Compound, Symmetry, System, Method, Remark, Result
Hf2 S5 Se1 Ti1, Cm, "2D slab, number of layers: 1", LDA, -, ionization potential 6.1 eV
Cl6 Mg1 Mn1 Rb1(1 0 0) surface, C2, 6.5-Å-thick slab, r²SCAN, -, surface energy γ 0.1 J m-2
Mo2 Se4 Te2 Zr1, Cm, -, rVV10, -, density of electronic states g(E) within roughly 0.2 eV on either side of the Fermi level 0.539 states/eV per atom
ordered In0.25Ga0.75As0.25Sb0.75(11-20) surface, R3m, 6.5-Å-thick slab, HISS, doubtful: this k-mesh is coarse for a metal, EA 4.5 eV